DFT-r2SCAN gives Y3As2 [R-3m] an elastic constant C33 of 113.9 GPa, an elastic constant C44 of 15.97 GPa, a Poisson's ratio (Hill average) of 0.321, a longitudinal speed of sound in a polycrystal of 4.327 km/s, a transverse speed of sound in a polycrystal of 2.224 km/s and an elastic Debye temperature of 244.1 K.

WC gives ZnSrGe2O6 [R-3] a hole mass (harmonic mean over directions) of 2.059 m_e.

PET-OMat-S+D3(BJ) (machine-learned potential) predicts that Xe [P63/mmc] (at 3 GPa) has a volume of 42.7 Å³ per atom.

DFT-PBEsol predicts that Ni2PtSc4Ge [R-3m] has a volume of 16.5 Å³ per atom.